First-principles data

Ga2 Rh1 (Pnma, orthorhombic) by r²SCAN => calculated band gap 0.0 eV
Ba2Ag5Zn3 (P-4m2) by r²SCAN => calculated band gap 0.0 eV